First-principles data

formula & space group & functional & result \\
\hline
tetragonal Co1 Ga1 In4 Y1 & #123 & DFT (r2SCAN) & 4d orbital population per Y atom (occupied states) 2.4; band center ε_4d − EF of occupied Y states -2.53 eV; 3d orbital population per Co atom (occupied states) 8.0; band center ε_3d − EF of occupied Co states -1.45 eV; 5s orbital population per In atom (occupied states) 1.1; band center ε_5s − EF of occupied In states -5.97 eV \\
TaRuP & Pnma & DFT (r2SCAN) & 5d orbital population per Ta atom (occupied states) 4.1; band center ε_5d − EF of occupied Ta states -3.37 eV; 4d orbital population per Ru atom (occupied states) 7.3; band center ε_4d − EF of occupied Ru states -3.33 eV; 3p orbital population per P atom (occupied states) 3.5; band center ε_3p − EF of occupied P states -5.93 eV \\